First-principles data

We ran r2SCAN+U on Na4VO4 [P-1] and found that its average QTAIM charge of Na is 0.86 e, its average QTAIM charge of V is 2.03 e and its average QTAIM charge of O is -1.37 e.

When YAu2Al4Si [P4/nmm] is calculated with r²SCAN, the average QTAIM charge of Y is 1.75 e, the average QTAIM charge of Au is -3.46 e, the average QTAIM charge of Al is 1.81 e and the average QTAIM charge of Si is -2.08 e.

When Al2Zn2Mg7 [No. 12] is calculated with r²SCAN, the average QTAIM charge of Mg is 1.29 e, the average QTAIM charge of Zn is -2.99 e and the average QTAIM charge of Al is -1.53 e.

When Mg4ScLa3 [No. 123] is calculated with r²SCAN, the average QTAIM charge of La is 0.60 e, the average QTAIM charge of Sc is 0.81 e and the average QTAIM charge of Mg is -0.65 e.